Calculated properties

- non-crystalline InGaZnO4 formed by cooling at 3 kelvin per picosecond, O atom (bonded to 1 In, 2 Ga and 1 Zn; to 1 In and 2 Ga without the defect; 2.45 Å from the defect) at interstitial H (charge -1; as H on metal; nearest metals In at 1.8 Å, Ga at 2.1 Å, Ga at 2.6 Å, Ga at 2.8 Å and Ga at 2.8 Å): LAK on r2SCAN geometries (remark: such values missed their lab check; a learned potential made the glass; usually not the lowest form at this charge; includes a lasting rearrangement of the glass) oxygen-17 quadrupolar coupling C_Q 2.60 MHz